Simulation summary

The reaction [C2HN3]H* + RuO4 → [C2HN3]ORuO2(OH)* at a full inhibitor layer of 1,2,4-triazole (bound by triazole → C2H2N3* + ½ H2; 5.6 per nm²) on bare TiN(100) (1.78 nm² cell, gas at 10 Pa) was studied in transition-state theory on r2SCAN+rVV10 (remark: not checked against measurements; with estimated vibrations), where its base-10 logarithm of the Arrhenius A factor for reaction from the adsorbed precursor state in s⁻¹ at 250 °C equals 10.8 and its log10 of the first-order rate constant for reaction of the adsorbed species, in s⁻¹, at 250 °C equals -3.0.

Within transition-state theory on r2SCAN+rVV10, the reaction HfCpCl3 → C5H4Cl3Hf* + H* (by C-H scission, with the H going to the surface's N; HfCpCl3 = trichloro(cyclopentadienyl)hafnium) on bare cubic TaN(100), distorted (1.54 nm² cell, gas at 10 Pa) (remark: this method missed its lab check on sticking probabilities; a structure isn't fully relaxed; its electronic state is in doubt; the ideal slab's distortion is peculiar to this cell; with estimated vibrations) is found to have a base-10 logarithm of the Arrhenius A factor for reaction from the adsorbed precursor state in s⁻¹ at 250 °C of 12.3 and a log10 of the first-order rate constant for reaction of the adsorbed species, in s⁻¹, at 250 °C of 0.6.

Within transition-state theory on r2SCAN+rVV10, the reaction SiH2(NEt2)2 → SiH2(NEt2)* + NEt2* (SiH2(NEt2)2 = bis(diethylamino)silane) at a full inhibitor layer of aniline (bound by aniline → C6H6N* + ½ H2; 2.7 per nm²) on bare W(110) surface (surface cell area 1.48 nm², p = 10 Pa) (remark: not checked against measurements; the inhibitors move aside, over an unknown barrier; with estimated vibrations) is found to have a base-10 logarithm of the Arrhenius A factor for reaction from the adsorbed precursor state in s⁻¹ at 250 °C of 12.2 and a log10 of the first-order rate constant for reaction of the adsorbed species, in s⁻¹, at 250 °C of -8.0.

The reaction O-[C3H9Si]* + ZrCl4 → O-ZrCl3* + [C3H9Si]Cl at a full inhibitor layer of (dimethylamino)trimethylsilane (bound by SiMe3(NMe2) + H* → SiC3H9* + C2H7N; 2.5 per nm²) on amorphous HfO2 with 6.7 OH per nm² (1.19 nm² cell, gas at 10 Pa) was studied in transition-state theory on r2SCAN+rVV10 (remark: not checked against measurements; one patch of a glass that a learned potential made; with estimated vibrations), where its base-10 logarithm of the Arrhenius A factor for reaction from the adsorbed precursor state in s⁻¹ at 250 °C equals 13.6 and its log10 of the first-order rate constant for reaction of the adsorbed species, in s⁻¹, at 250 °C equals 1.1.